Relaxed structures from a DFT study of interstitial F at the coincidence interface of Al-terminated θ-CuAl2(001) with Ti(0001)

They can include metastable forms and reference structures, such as a clean host or a free molecule. Learned potentials proposed many of the starting structures, and made any amorphous part.

A slab (Al60Cu30FTi60, net moment 6.5 μB), relaxed in r2SCAN with the first 33 atoms held:
151
Lattice="6.0007 6.0007 0 -12.0015 6.0007 0 0 0 32.61" pbc="T T F"
Ti -7.492 8.605 13.248
Ti 0.922 6.165 13.272
Ti -0.301 1.353 13.446
Ti -3.84 4.972 13.382
Ti 3.599 5.186 13.503
Ti -0.138 8.637 13.491
Ti -2.746 9.723 13.536
Ti -0.957 4.064 13.693
Ti -9.323 6.45 13.74
Ti -4.796 7.582 13.754
Ti 1.766 3.114 14.02
Ti -6.548 5.341 14.112
Ti -2.065 6.854 14.126
Ti -3.009 1.9 14.181
Ti -5.499 10.45 14.173
Cu -2.578 4.207 15.581
Cu 0.561 7.338 15.555
Cu -8.02 9.751 15.587
Al -4.906 3.702 15.719
Cu -11.01 6.674 15.705
Al -6.831 7.6 15.739
Al 1.985 5.353 15.826
Al -0.518 2.738 15.978
Al -9.131 5.097 15.972
Al 4.624 6.164 15.962
Al -4.099 6.186 16.127
Cu -3.94 8.69 16.074
Al -1.425 8.85 16.081
Al -0.828 5.589 16.41
Cu -6.556 5.29 16.787
Al -9.556 8.259 16.788
Al -5.887 10.033 16.922
Al -3.26 1.994 16.977
Ti -2.149 5.582 6.497
Ti -7.035 4.197 6.624
Ti 2.477 6.78 6.648
Ti 1.298 1.801 6.701
Ti 0.707 4.71 6.694
Ti 5.411 5.876 6.682
Ti -7.882 7.081 6.691
Ti -3.025 8.3 6.705
Ti -5.912 8.975 6.737
Ti -3.986 3.597 6.79
Ti -1.341 2.506 7.037
Ti -9.73 4.929 7.021
Ti 3.45 3.722 7.108
Ti -0.163 7.314 7.093
Ti -4.89 6.175 7.161
Ti -5.763 3.296 8.895
Ti -1.036 4.471 8.863
Ti 3.782 5.667 8.858
Ti -6.856 5.791 8.935
Ti -9.432 6.827 8.95
Ti -5.669 10.605 8.95
Ti -3.253 2.195 9.021
Ti 1.502 3.342 8.953
Ti -2.108 6.993 8.964
Ti -4.588 8.093 8.999
Ti 1.139 6.02 9.184
Ti -2.456 9.676 9.19
Ti -0.115 1.258 9.263
Ti -3.657 4.854 9.349
Ti -7.256 8.429 9.251
Ti 3.293 3.898 11.037
Ti -0.283 7.497 10.978
Ti -1.501 2.715 11.234
Ti -9.887 5.05 11.231
Ti -5.096 6.323 11.203
Ti -6.716 4.166 11.437
Ti 2.921 6.586 11.38
Ti 0.681 4.22 11.47
Ti -1.818 5.38 11.46
Ti -7.74 6.628 11.468
Ti -10.269 7.713 11.486
Ti -5.463 8.985 11.487
Ti -6.549 11.444 11.508
Ti -4.184 3.031 11.552
Ti -2.935 7.878 11.587
Cu 3.395 4.485 17.824
Cu -5.545 7.428 17.827
Cu 0.264 1.407 17.885
Cu -2.726 4.46 17.899
Cu 0.332 7.375 17.904
Cu -2.448 10.139 17.985
Al -9.608 6.308 18.859
Al -7.695 8.318 18.962
Al -1.659 2.413 19.133
Al -4.711 3.424 19.106
Al 1.294 3.474 19.065
Al -3.664 6.423 19.107
Al 2.392 6.409 19.15
Al -4.552 9.36 19.11
Al -6.603 5.399 19.23
Al -0.65 5.377 19.163
Al -1.682 8.233 19.229
Al -6.551 11.336 19.164
Cu 0.387 1.385 20.246
Cu 3.377 4.377 20.243
Cu -8.646 4.409 20.331
Cu -2.679 4.401 20.286
Cu -5.669 7.446 20.285
Cu 0.378 7.393 20.318
Al -3.595 2.356 21.493
Al -6.599 3.443 21.525
Al -0.61 3.458 21.48
Al -10.674 5.369 21.472
Al -4.716 5.378 21.489
Al 1.309 5.351 21.503
Al -1.691 6.448 21.509
Al 4.31 6.448 21.468
Al -7.712 6.473 21.516
Al -9.617 8.378 21.451
Al -3.605 8.352 21.535
Al -6.615 9.45 21.477
Cu 0.348 1.405 22.642
Cu -8.647 4.407 22.719
Cu -2.662 4.418 22.672
Cu 3.35 4.424 22.677
Cu -5.658 7.423 22.706
Cu 0.366 7.404 22.726
Al -1.713 2.348 23.833
Al 1.308 3.467 23.821
Al -0.575 5.352 23.847
Al -9.603 6.477 23.846
Al -6.6 11.363 23.831
Al -4.7 3.467 23.861
Al -6.598 5.378 23.886
Al 2.376 6.426 23.938
Al -3.59 6.476 23.853
Al -7.713 8.385 23.868
Al -1.68 8.358 23.899
Al -4.702 9.473 23.886
Cu 0.35 1.422 25.091
Cu -2.634 4.414 25.11
Cu -8.647 4.408 25.184
Cu 3.33 4.428 25.156
Cu -5.663 7.431 25.175
Cu 0.375 7.394 25.189
Al -0.476 3.573 26.024
Al -3.518 2.347 26.085
Al 2.362 2.389 26.126
Al -6.519 3.518 26.108
Al -10.729 5.372 26.103
Al -4.686 5.361 26.111
Al -1.685 6.439 26.129
Al -7.793 6.546 26.088
Al 4.311 6.503 26.088
Al -3.534 8.279 26.097
Al -6.575 9.545 26.1
Al 1.392 5.434 26.48
F 1.685 5.709 28.109

A slab (Al60Cu30FTi60, net moment 6.5 μB), relaxed in r2SCAN with the first 33 atoms held:
151
Lattice="6.0007 6.0007 0 -12.0015 6.0007 0 0 0 32.61" pbc="T T F"
Ti -7.492 8.605 13.248
Ti 0.922 6.165 13.272
Ti -0.301 1.353 13.446
Ti -3.84 4.972 13.382
Ti 3.599 5.186 13.503
Ti -0.138 8.637 13.491
Ti -2.746 9.723 13.536
Ti -0.957 4.064 13.693
Ti -9.323 6.45 13.74
Ti -4.796 7.582 13.754
Ti 1.766 3.114 14.02
Ti -6.548 5.341 14.112
Ti -2.065 6.854 14.126
Ti -3.009 1.9 14.181
Ti -5.499 10.45 14.173
Cu -2.578 4.207 15.581
Cu 0.561 7.338 15.555
Cu -8.02 9.751 15.587
Al -4.906 3.702 15.719
Cu -11.01 6.674 15.705
Al -6.831 7.6 15.739
Al 1.985 5.353 15.826
Al -0.518 2.738 15.978
Al -9.131 5.097 15.972
Al 4.624 6.164 15.962
Al -4.099 6.186 16.127
Cu -3.94 8.69 16.074
Al -1.425 8.85 16.081
Al -0.828 5.589 16.41
Cu -6.556 5.29 16.787
Al -9.556 8.259 16.788
Al -5.887 10.033 16.922
Al -3.26 1.994 16.977
Ti -2.151 5.579 6.502
Ti -7.035 4.198 6.623
Ti 2.477 6.78 6.65
Ti 1.298 1.801 6.702
Ti 0.707 4.708 6.694
Ti 5.41 5.875 6.679
Ti -7.882 7.084 6.69
Ti -3.024 8.298 6.705
Ti -5.91 8.974 6.737
Ti -3.987 3.597 6.789
Ti -1.341 2.506 7.04
Ti -9.728 4.929 7.023
Ti 3.452 3.723 7.112
Ti -0.162 7.315 7.095
Ti -4.892 6.175 7.163
Ti -5.762 3.298 8.895
Ti -1.034 4.471 8.865
Ti 3.783 5.67 8.86
Ti -6.858 5.791 8.934
Ti -5.671 10.605 8.949
Ti -3.253 2.196 9.022
Ti 1.503 3.342 8.954
Ti -9.431 6.828 8.95
Ti -2.107 6.993 8.965
Ti -4.587 8.093 9
Ti 1.141 6.02 9.184
Ti -2.454 9.675 9.191
Ti -0.112 1.257 9.263
Ti -3.655 4.854 9.349
Ti -7.254 8.428 9.252
Ti 3.294 3.899 11.037
Ti -0.282 7.498 10.978
Ti -1.499 2.714 11.23
Ti -9.886 5.05 11.228
Ti -5.096 6.323 11.203
Ti -6.716 4.165 11.437
Ti 2.922 6.587 11.382
Ti 0.681 4.221 11.471
Ti -1.817 5.38 11.461
Ti -7.739 6.628 11.469
Ti -10.268 7.713 11.486
Ti -5.464 8.985 11.487
Ti -6.548 11.445 11.508
Ti -4.183 3.032 11.552
Ti -2.935 7.879 11.586
Cu 3.401 4.484 17.819
Cu -5.541 7.423 17.828
Cu 0.269 1.406 17.888
Cu -2.712 4.454 17.905
Cu 0.331 7.379 17.899
Cu -2.448 10.144 17.987
Al -9.597 6.312 18.862
Al -7.687 8.311 18.95
Al -1.658 2.405 19.133
Al -4.701 3.421 19.113
Al 1.294 3.472 19.062
Al -3.658 6.417 19.105
Al 2.39 6.402 19.141
Al -4.547 9.356 19.108
Al -6.594 5.387 19.231
Al -0.635 5.366 19.162
Al -1.684 8.232 19.219
Al -6.543 11.331 19.166
Cu 3.381 4.369 20.231
Cu 0.391 1.385 20.254
Cu -8.641 4.404 20.334
Cu -2.665 4.398 20.297
Cu -5.661 7.437 20.288
Cu 0.378 7.388 20.307
Al -9.602 8.362 21.435
Al -3.588 2.347 21.477
Al -6.597 3.44 21.506
Al -0.602 3.45 21.477
Al 1.31 5.341 21.478
Al -10.664 5.366 21.462
Al -4.706 5.372 21.482
Al -1.689 6.446 21.499
Al 4.313 6.446 21.45
Al -7.701 6.462 21.513
Al -3.598 8.344 21.532
Al -6.606 9.438 21.457
Cu 0.354 1.399 22.655
Cu -8.644 4.399 22.724
Cu -2.652 4.403 22.689
Cu 3.36 4.408 22.654
Cu -5.648 7.41 22.712
Cu 0.367 7.397 22.708
Al -1.708 2.33 23.837
Al 1.32 3.442 23.813
Al -4.739 3.496 23.792
Al -0.586 5.347 23.84
Al 2.429 6.455 23.846
Al -6.553 11.311 23.758
Al -6.618 5.384 23.897
Al -9.595 6.461 23.856
Al -3.588 6.465 23.867
Al -1.687 8.349 23.888
Al -7.705 8.359 23.854
Al -4.674 9.435 23.9
Cu 0.343 1.404 25.111
Cu -2.639 4.385 25.134
Cu 3.354 4.412 25.122
Cu -8.646 4.401 25.197
Cu -5.65 7.411 25.188
Cu 0.378 7.394 25.16
Al -3.639 2.404 26.025
Al -0.529 3.506 26.024
Al 1.259 5.281 26.041
Al 4.413 6.346 26.04
Al -6.534 3.489 26.102
Al -4.706 5.324 26.099
Al -1.694 6.443 26.103
Al -7.773 6.53 26.105
Al -3.527 8.275 26.114
Al -9.61 8.361 26.098
Al -6.577 9.509 26.088
Al -4.737 11.342 26.091
F -2.61 1.381 27.187

A slab (Al60Cu30FTi60, net moment 5.5 μB), relaxed in r2SCAN with the first 33 atoms held:
151
Lattice="6.0007 6.0007 0 -12.0015 6.0007 0 0 0 32.61" pbc="T T F"
Ti -7.492 8.605 13.248
Ti 0.922 6.165 13.272
Ti -0.301 1.353 13.446
Ti -3.84 4.972 13.382
Ti 3.599 5.186 13.503
Ti -0.138 8.637 13.491
Ti -2.746 9.723 13.536
Ti -0.957 4.064 13.693
Ti -9.323 6.45 13.74
Ti -4.796 7.582 13.754
Ti 1.766 3.114 14.02
Ti -6.548 5.341 14.112
Ti -2.065 6.854 14.126
Ti -3.009 1.9 14.181
Ti -5.499 10.45 14.173
Cu -2.578 4.207 15.581
Cu 0.561 7.338 15.555
Cu -8.02 9.751 15.587
Al -4.906 3.702 15.719
Cu -11.01 6.674 15.705
Al -6.831 7.6 15.739
Al 1.985 5.353 15.826
Al -0.518 2.738 15.978
Al -9.131 5.097 15.972
Al 4.624 6.164 15.962
Al -4.099 6.186 16.127
Cu -3.94 8.69 16.074
Al -1.425 8.85 16.081
Al -0.828 5.589 16.41
Cu -6.556 5.29 16.787
Al -9.556 8.259 16.788
Al -5.887 10.033 16.922
Al -3.26 1.994 16.977
F 2.271 4.923 5.542
Ti -7.052 4.257 6.622
Ti 0.545 4.62 6.611
Ti -2.228 5.433 6.647
Ti 2.566 6.66 6.604
Ti 1.304 1.659 6.718
Ti -4.128 3.499 6.73
Ti 5.544 5.883 6.734
Ti -7.864 7.121 6.738
Ti -2.971 8.287 6.711
Ti -5.916 9.057 6.729
Ti -1.323 2.5 7.028
Ti 3.409 3.786 6.984
Ti -9.711 4.905 7.021
Ti -4.95 6.168 7.128
Ti -0.166 7.343 7.122
Ti -5.805 3.299 8.911
Ti 1.519 3.344 8.882
Ti -1.041 4.436 8.92
Ti 3.827 5.667 8.861
Ti -3.265 2.196 8.96
Ti -6.863 5.805 8.959
Ti -9.426 6.815 8.97
Ti -2.108 6.973 8.975
Ti -4.611 8.069 8.962
Ti -5.622 10.613 8.991
Ti 1.157 5.997 9.116
Ti -7.281 8.473 9.213
Ti -2.484 9.671 9.19
Ti -0.106 1.281 9.302
Ti -3.69 4.862 9.315
Ti 3.278 3.907 11.039
Ti -0.272 7.47 10.961
Ti -5.096 6.315 11.219
Ti -1.53 2.698 11.259
Ti -9.882 5.051 11.269
Ti -6.734 4.161 11.437
Ti 0.665 4.223 11.445
Ti 2.901 6.585 11.364
Ti -4.196 3.041 11.527
Ti -1.838 5.374 11.473
Ti 5.447 5.448 11.51
Ti -7.738 6.65 11.468
Ti -10.272 7.723 11.489
Ti -5.473 8.979 11.471
Ti -2.933 7.877 11.581
Cu 3.398 4.487 17.821
Cu -5.543 7.426 17.824
Cu 0.266 1.408 17.89
Cu -2.716 4.456 17.905
Cu 0.332 7.377 17.901
Cu -2.448 10.141 17.983
Al -9.604 6.312 18.86
Al -7.692 8.318 18.951
Al -1.661 2.409 19.135
Al -4.707 3.425 19.105
Al 1.291 3.476 19.062
Al -3.662 6.419 19.105
Al 2.391 6.408 19.146
Al -4.552 9.36 19.105
Al -6.598 5.392 19.227
Al -0.645 5.374 19.163
Al -1.685 8.232 19.221
Al -6.548 11.337 19.164
Cu 3.378 4.375 20.234
Cu 0.384 1.389 20.256
Cu -8.647 4.409 20.325
Cu -2.673 4.399 20.296
Cu -5.668 7.442 20.278
Cu 0.376 7.394 20.309
Al -9.617 8.376 21.445
Al -3.599 2.358 21.491
Al -6.6 3.446 21.512
Al -0.606 3.46 21.48
Al 1.302 5.346 21.486
Al -10.675 5.37 21.466
Al -4.714 5.376 21.483
Al -1.692 6.448 21.504
Al 4.311 6.445 21.463
Al -7.715 6.472 21.502
Al -3.604 8.348 21.523
Al -6.612 9.448 21.462
Cu 0.347 1.404 22.657
Cu -8.653 4.406 22.709
Cu -2.663 4.415 22.687
Cu 3.351 4.414 22.66
Cu -5.659 7.416 22.694
Cu 0.354 7.404 22.711
Al -1.71 2.352 23.832
Al 1.305 3.451 23.832
Al -7.712 8.369 23.85
Al -6.6 11.353 23.832
Al -4.712 3.466 23.863
Al -6.604 5.37 23.869
Al -0.597 5.351 23.86
Al -9.604 6.467 23.851
Al -3.6 6.474 23.857
Al 2.404 6.453 23.854
Al -1.697 8.36 23.884
Al -4.709 9.467 23.868
Cu 0.348 1.405 25.114
Cu -2.655 4.41 25.133
Cu 3.345 4.41 25.132
Cu -8.657 4.411 25.167
Cu -5.662 7.423 25.155
Cu 0.354 7.406 25.168
Al -3.547 2.317 26.079
Al -6.551 3.514 26.1
Al -0.584 3.47 26.078
Al 1.256 5.298 26.08
Al -4.722 5.353 26.1
Al -7.755 6.513 26.092
Al -1.733 6.477 26.104
Al 4.283 6.48 26.079
Al -9.598 8.347 26.1
Al -3.569 8.316 26.1
Al -6.582 9.51 26.093
Al -4.742 11.338 26.091

A slab (Al60Cu30FTi60, net moment 5.9 μB), relaxed in r2SCAN with the first 33 atoms held:
151
Lattice="6.0007 6.0007 0 -12.0015 6.0007 0 0 0 32.61" pbc="T T F"
Ti -7.492 8.605 13.248
Ti 0.922 6.165 13.272
Ti -0.301 1.353 13.446
Ti -3.84 4.972 13.382
Ti 3.599 5.186 13.503
Ti -0.138 8.637 13.491
Ti -2.746 9.723 13.536
Ti -0.957 4.064 13.693
Ti -9.323 6.45 13.74
Ti -4.796 7.582 13.754
Ti 1.766 3.114 14.02
Ti -6.548 5.341 14.112
Ti -2.065 6.854 14.126
Ti -3.009 1.9 14.181
Ti -5.499 10.45 14.173
Cu -2.578 4.207 15.581
Cu 0.561 7.338 15.555
Cu -8.02 9.751 15.587
Al -4.906 3.702 15.719
Cu -11.01 6.674 15.705
Al -6.831 7.6 15.739
Al 1.985 5.353 15.826
Al -0.518 2.738 15.978
Al -9.131 5.097 15.972
Al 4.624 6.164 15.962
Al -4.099 6.186 16.127
Cu -3.94 8.69 16.074
Al -1.425 8.85 16.081
Al -0.828 5.589 16.41
Cu -6.556 5.29 16.787
Al -9.556 8.259 16.788
Al -5.887 10.033 16.922
Al -3.26 1.994 16.977
F -0.927 4.165 5.356
Ti -2.132 5.409 6.474
Ti 0.652 4.66 6.557
Ti 5.287 5.885 6.588
Ti 2.505 6.704 6.625
Ti -7.054 4.213 6.661
Ti -7.808 7.066 6.72
Ti -2.998 8.253 6.69
Ti -5.89 9.036 6.71
Ti 1.323 1.635 6.761
Ti -4.125 3.581 6.848
Ti -1.292 2.615 6.875
Ti -9.686 4.916 7
Ti 3.439 3.719 7.095
Ti -4.895 6.188 7.161
Ti -0.188 7.334 7.166
Ti 1.497 3.348 8.907
Ti -1.039 4.443 8.879
Ti 3.793 5.652 8.883
Ti -5.647 10.671 8.896
Ti -3.217 2.195 8.962
Ti -5.784 3.293 8.96
Ti -6.84 5.791 8.963
Ti -9.401 6.817 8.979
Ti -2.135 6.966 8.965
Ti -4.597 8.106 8.981
Ti 1.147 6.01 9.143
Ti -0.144 1.301 9.227
Ti -7.25 8.457 9.227
Ti -2.466 9.664 9.191
Ti -3.68 4.856 9.376
Ti 3.278 3.893 11.034
Ti -0.29 7.473 10.971
Ti -9.892 5.051 11.247
Ti -5.097 6.336 11.216
Ti -1.517 2.699 11.265
Ti 0.667 4.225 11.442
Ti 2.904 6.585 11.366
Ti 1.715 1.716 11.486
Ti -4.194 3.028 11.549
Ti -6.726 4.169 11.455
Ti -1.833 5.373 11.471
Ti 5.443 5.461 11.479
Ti -7.746 6.646 11.467
Ti -5.47 8.998 11.48
Ti -2.937 7.882 11.585
Cu 3.398 4.487 17.821
Cu -5.543 7.426 17.824
Cu 0.266 1.408 17.89
Cu -2.715 4.456 17.905
Cu 0.332 7.377 17.902
Cu -2.448 10.141 17.983
Al -9.605 6.312 18.86
Al -7.692 8.318 18.951
Al -1.661 2.409 19.135
Al -4.707 3.425 19.104
Al 1.291 3.476 19.062
Al -3.662 6.418 19.105
Al 2.391 6.408 19.146
Al -4.551 9.36 19.105
Al -6.598 5.391 19.227
Al -0.645 5.373 19.163
Al -1.685 8.232 19.221
Al -6.548 11.337 19.164
Cu 3.378 4.375 20.234
Cu 0.384 1.389 20.256
Cu -8.647 4.409 20.325
Cu -2.673 4.399 20.296
Cu -5.668 7.442 20.277
Cu 0.377 7.394 20.309
Al -9.617 8.376 21.445
Al -3.599 2.358 21.491
Al -6.6 3.446 21.512
Al -0.606 3.459 21.48
Al 1.302 5.345 21.485
Al -10.675 5.37 21.466
Al -4.714 5.376 21.483
Al -1.692 6.448 21.504
Al 4.312 6.445 21.463
Al -7.715 6.472 21.502
Al -3.604 8.348 21.523
Al -6.612 9.448 21.462
Cu 0.347 1.404 22.658
Cu -8.652 4.406 22.709
Cu -2.663 4.415 22.687
Cu 3.351 4.413 22.66
Cu -5.659 7.416 22.694
Cu 0.355 7.404 22.711
Al -1.71 2.351 23.833
Al 1.306 3.451 23.832
Al -7.712 8.369 23.85
Al -6.6 11.353 23.832
Al -4.712 3.466 23.863
Al -6.603 5.37 23.869
Al -0.597 5.351 23.86
Al -9.603 6.467 23.851
Al -3.6 6.474 23.857
Al 2.404 6.452 23.854
Al -1.697 8.359 23.884
Al -4.709 9.467 23.868
Cu 0.348 1.405 25.114
Cu -2.655 4.409 25.133
Cu 3.345 4.41 25.131
Cu -8.656 4.411 25.167
Cu -5.662 7.423 25.155
Cu 0.354 7.406 25.168
Al -3.547 2.317 26.078
Al -6.551 3.514 26.1
Al -0.584 3.47 26.078
Al 1.256 5.298 26.08
Al -4.722 5.353 26.1
Al -7.754 6.513 26.092
Al -1.733 6.477 26.104
Al 4.284 6.48 26.08
Al -9.597 8.347 26.1
Al -3.568 8.315 26.1
Al -6.582 9.51 26.092
Al -4.741 11.337 26.091

A slab (Al60Cu30FTi60, net moment 6.6 μB), relaxed in r2SCAN with the first 33 atoms held:
151
Lattice="6.0007 6.0007 0 -12.0015 6.0007 0 0 0 32.61" pbc="T T F"
Ti -7.492 8.605 13.248
Ti 0.922 6.165 13.272
Ti -0.301 1.353 13.446
Ti -3.84 4.972 13.382
Ti 3.599 5.186 13.503
Ti -0.138 8.637 13.491
Ti -2.746 9.723 13.536
Ti -0.957 4.064 13.693
Ti -9.323 6.45 13.74
Ti -4.796 7.582 13.754
Ti 1.766 3.114 14.02
Ti -6.548 5.341 14.112
Ti -2.065 6.854 14.126
Ti -3.009 1.9 14.181
Ti -5.499 10.45 14.173
Cu -2.578 4.207 15.581
Cu 0.561 7.338 15.555
Cu -8.02 9.751 15.587
Al -4.906 3.702 15.719
Cu -11.01 6.674 15.705
Al -6.831 7.6 15.739
Al 1.985 5.353 15.826
Al -0.518 2.738 15.978
Al -9.131 5.097 15.972
Al 4.624 6.164 15.962
Al -4.099 6.186 16.127
Cu -3.94 8.69 16.074
Al -1.425 8.85 16.081
Al -0.828 5.589 16.41
Cu -6.556 5.29 16.787
Al -9.556 8.259 16.788
Al -5.887 10.033 16.922
Al -3.26 1.994 16.977
Ti -2.144 5.59 6.49
Ti -7.032 4.195 6.624
Ti 2.475 6.781 6.649
Ti 1.299 1.8 6.703
Ti 0.707 4.711 6.695
Ti 5.41 5.876 6.682
Ti -7.882 7.08 6.691
Ti -3.026 8.301 6.704
Ti -5.913 8.976 6.739
Ti -3.98 3.601 6.793
Ti -1.341 2.506 7.04
Ti -9.729 4.929 7.022
Ti 3.449 3.722 7.109
Ti -0.162 7.315 7.092
Ti -4.885 6.176 7.162
Ti -5.761 3.296 8.896
Ti -1.037 4.473 8.863
Ti 3.782 5.667 8.858
Ti -6.855 5.791 8.934
Ti -3.253 2.195 9.023
Ti 1.501 3.342 8.954
Ti -9.431 6.827 8.951
Ti -2.109 6.994 8.963
Ti -4.587 8.095 9.001
Ti -5.67 10.605 8.951
Ti 1.14 6.02 9.185
Ti -2.454 9.676 9.19
Ti -0.115 1.258 9.265
Ti -7.256 8.429 9.251
Ti -3.656 4.854 9.352
Ti 3.293 3.898 11.037
Ti -0.284 7.498 10.978
Ti -1.501 2.716 11.233
Ti -9.887 5.05 11.229
Ti -5.096 6.324 11.203
Ti -6.715 4.166 11.437
Ti 2.922 6.586 11.381
Ti 0.681 4.22 11.471
Ti -1.817 5.381 11.461
Ti -7.74 6.627 11.469
Ti -10.268 7.713 11.487
Ti -5.463 8.986 11.489
Ti -6.549 11.444 11.509
Ti -4.185 3.03 11.553
Ti -2.935 7.878 11.587
Cu 3.394 4.49 17.818
Cu -5.543 7.425 17.82
Cu 0.261 1.409 17.886
Cu -2.719 4.455 17.911
Cu 0.33 7.377 17.908
Cu -2.447 10.133 17.977
Al -9.61 6.309 18.849
Al -7.696 8.317 18.946
Al -1.662 2.413 19.141
Al -4.706 3.42 19.115
Al 1.285 3.481 19.061
Al -3.665 6.417 19.11
Al -4.554 9.359 19.102
Al -6.601 5.39 19.225
Al -0.651 5.376 19.173
Al 2.387 6.411 19.155
Al -1.685 8.23 19.23
Al -6.554 11.34 19.163
Cu 0.384 1.392 20.25
Cu 3.372 4.375 20.23
Cu -8.652 4.411 20.314
Cu -2.677 4.399 20.314
Cu -5.674 7.443 20.269
Cu 0.374 7.394 20.326
Al 2.376 2.382 21.448
Al -3.609 2.364 21.518
Al -6.601 3.446 21.519
Al -0.614 3.459 21.497
Al 1.3 5.349 21.503
Al -10.681 5.373 21.458
Al -4.72 5.374 21.49
Al -1.691 6.443 21.527
Al 4.307 6.447 21.469
Al -7.722 6.475 21.494
Al -3.607 8.345 21.521
Al -6.621 9.45 21.458
Cu 0.343 1.404 22.651
Cu -8.662 4.408 22.689
Cu -2.679 4.415 22.717
Cu 3.344 4.416 22.659
Cu -5.669 7.42 22.679
Cu 0.35 7.411 22.74
Al -1.726 2.355 23.835
Al 1.294 3.457 23.838
Al -6.589 5.348 23.838
Al -9.611 6.473 23.839
Al -7.72 8.377 23.843
Al -4.733 9.485 23.844
Al -0.612 5.354 23.889
Al 5.366 5.382 23.862
Al -3.612 6.478 23.86
Al 2.392 6.466 23.869
Al -1.706 8.364 23.878
Al -4.681 3.421 23.972
Cu 0.339 1.408 25.111
Cu -8.675 4.42 25.132
Cu 3.335 4.423 25.14
Cu -5.673 7.436 25.129
Cu -2.676 4.403 25.174
Cu 0.355 7.414 25.207
Al 4.166 6.608 26.04
Al -6.606 3.532 26.106
Al -0.609 3.45 26.11
Al 1.24 5.289 26.103
Al -4.767 5.377 26.099
Al -7.739 6.491 26.084
Al -1.756 6.496 26.12
Al -9.591 8.338 26.098
Al -3.592 8.341 26.092
Al -6.585 9.518 26.089
Al -4.743 11.341 26.086
Al -3.687 2.455 26.494
F -3.988 2.753 28.118

A slab (Al60Cu30FTi60, net moment 6.6 μB), relaxed in r2SCAN with the first 33 atoms held:
151
Lattice="6.0007 6.0007 0 -12.0015 6.0007 0 0 0 32.61" pbc="T T F"
Ti -7.492 8.605 13.248
Ti 0.922 6.165 13.272
Ti -0.301 1.353 13.446
Ti -3.84 4.972 13.382
Ti 3.599 5.186 13.503
Ti -0.138 8.637 13.491
Ti -2.746 9.723 13.536
Ti -0.957 4.064 13.693
Ti -9.323 6.45 13.74
Ti -4.796 7.582 13.754
Ti 1.766 3.114 14.02
Ti -6.548 5.341 14.112
Ti -2.065 6.854 14.126
Ti -3.009 1.9 14.181
Ti -5.499 10.45 14.173
Cu -2.578 4.207 15.581
Cu 0.561 7.338 15.555
Cu -8.02 9.751 15.587
Al -4.906 3.702 15.719
Cu -11.01 6.674 15.705
Al -6.831 7.6 15.739
Al 1.985 5.353 15.826
Al -0.518 2.738 15.978
Al -9.131 5.097 15.972
Al 4.624 6.164 15.962
Al -4.099 6.186 16.127
Cu -3.94 8.69 16.074
Al -1.425 8.85 16.081
Al -0.828 5.589 16.41
Cu -6.556 5.29 16.787
Al -9.556 8.259 16.788
Al -5.887 10.033 16.922
Al -3.26 1.994 16.977
Ti -2.147 5.584 6.495
Ti -7.033 4.197 6.624
Ti 2.476 6.78 6.649
Ti 1.298 1.799 6.703
Ti 0.706 4.709 6.693
Ti 5.409 5.875 6.681
Ti -7.882 7.08 6.692
Ti -3.023 8.3 6.705
Ti -5.912 8.976 6.737
Ti -3.985 3.598 6.792
Ti -1.341 2.505 7.039
Ti -9.728 4.929 7.021
Ti 3.449 3.721 7.108
Ti -0.163 7.314 7.093
Ti -4.888 6.175 7.161
Ti -5.762 3.295 8.896
Ti -1.037 4.471 8.863
Ti 3.782 5.667 8.858
Ti -6.855 5.791 8.934
Ti -5.669 10.605 8.95
Ti -3.253 2.194 9.022
Ti 1.502 3.341 8.953
Ti -9.431 6.827 8.951
Ti -2.108 6.993 8.964
Ti -4.588 8.094 8.999
Ti 1.14 6.018 9.184
Ti -2.455 9.676 9.191
Ti -0.115 1.257 9.265
Ti -7.256 8.428 9.251
Ti -3.657 4.853 9.35
Ti 3.293 3.898 11.037
Ti -0.283 7.497 10.978
Ti -1.502 2.715 11.233
Ti -9.888 5.05 11.231
Ti -5.096 6.324 11.203
Ti -6.715 4.165 11.437
Ti 2.921 6.586 11.38
Ti 0.681 4.22 11.47
Ti -1.818 5.38 11.461
Ti -7.74 6.627 11.468
Ti -10.268 7.713 11.487
Ti -5.463 8.985 11.487
Ti -6.55 11.444 11.508
Ti -4.184 3.03 11.553
Ti -2.935 7.878 11.587
Cu 3.398 4.491 17.814
Cu -5.543 7.427 17.826
Cu 0.266 1.413 17.893
Cu -2.717 4.457 17.907
Cu 0.324 7.389 17.896
Cu -2.452 10.142 17.985
Al -9.609 6.314 18.866
Al -7.691 8.318 18.951
Al -1.665 2.412 19.139
Al -4.709 3.43 19.107
Al 1.289 3.478 19.062
Al -3.668 6.415 19.112
Al 2.385 6.408 19.143
Al -4.556 9.36 19.111
Al -6.606 5.397 19.23
Al -0.654 5.38 19.163
Al -1.692 8.232 19.224
Al -6.548 11.343 19.162
Cu 3.38 4.375 20.219
Cu 0.379 1.394 20.265
Cu -8.653 4.411 20.331
Cu -2.676 4.399 20.307
Cu -5.672 7.443 20.284
Cu 0.372 7.401 20.299
Al -9.622 8.378 21.446
Al -3.601 2.356 21.497
Al -6.606 3.45 21.518
Al -0.617 3.457 21.5
Al -10.68 5.378 21.479
Al -4.715 5.376 21.496
Al 1.301 5.351 21.481
Al -1.698 6.446 21.511
Al -7.719 6.471 21.513
Al 4.304 6.451 21.465
Al -3.612 8.349 21.536
Al -6.612 9.45 21.463
Cu 3.349 4.415 22.636
Cu 0.331 1.409 22.676
Cu -8.665 4.41 22.718
Cu -2.666 4.407 22.707
Cu -5.665 7.413 22.704
Cu 0.345 7.405 22.695
Al 1.291 3.454 23.811
Al 2.4 6.457 23.843
Al -7.729 8.369 23.838
Al -6.614 11.357 23.829
Al -1.69 2.38 23.923
Al -4.719 3.456 23.861
Al -0.601 5.331 23.855
Al -6.617 5.367 23.887
Al -9.629 6.474 23.868
Al -3.608 6.46 23.875
Al -1.707 8.353 23.878
Al -4.72 9.463 23.882
Cu 0.318 1.427 25.144
Cu 3.329 4.408 25.096
Cu 0.338 7.384 25.143
Cu -8.671 4.42 25.183
Cu -2.647 4.388 25.161
Cu -5.667 7.414 25.172
Al 1.18 5.208 26.031
Al -3.594 2.288 26.085
Al 2.343 2.406 26.131
Al -6.571 3.477 26.112
Al -4.735 5.316 26.107
Al -1.715 6.441 26.124
Al 4.242 6.452 26.082
Al -7.805 6.564 26.083
Al -3.546 8.294 26.1
Al -6.62 9.499 26.098
Al -4.781 11.334 26.096
Al -0.706 3.359 26.47
F -0.988 3.093 28.102
